compound & symmetry & theory & harmonic mean of the directional hole effective masses [m0] \\
\hline
Sr$_{4}$P$_{2}$ClBr & P2/m & LDA & 0.692 \\